{"formula": "LiAc4HgGe2", "sg": "R-3m", "case": "Mg substituting for Hg, 1 in 4", "xc": "GGA-PBEsol", "density of states within about 0.4 eV of the Fermi level [states/eV per atom]": 0.835}
{"formula": "YScCo4B4", "sg": "P4/mmm", "case": "lanthanum substitutional on yttrium, 1 in every 4 substituted", "xc": "r2SCAN+SOC", "density of states within about 0.4 eV of the Fermi level [states/eV per atom]": 0.404}
{"formula": "perovskite-type ScRh3B", "case": "carbon substitutional on boron, dopant: C, 25%", "xc": "LDA", "density of states within about 0.4 eV of the Fermi level [states/eV per atom]": 0.468}
{"formula": "ordered W0.25Mo0.75N", "sg": "P-3m1", "xc": "WC", "density of states within about 0.4 eV of the Fermi level [states/eV per atom]": 0.394}